DFT results

rhombohedral MnCa2I6 (R-3) / r²SCAN+rVV10 / calculated E_gap: 2.94 eV
(010) monoclinic NpLi2Na2O5 surface (Cm), 4.5 Å film / HSE12s / electron affinity: 1.70 eV
tetragonal In6P2As3Sb (P-4m2), neutral In-on-As antisite defect (site 2 of 2), 24-atom cell / r²SCAN+rVV10 (remark: doubtful: the moment doesn't fit the electron count, so bands are partly filled on this k-mesh) / net spin magnetic moment per cell: 0.962 Bohr magnetons / maximum site-projected spin moment: 0.144 Bohr magnetons
triclinic Na2H4NiSe2O10 (P-1) / AK13 / calculated largest energy gap near the Fermi level: 2.765 eV / calculated energy gap between occupied and unoccupied states: 2.765 eV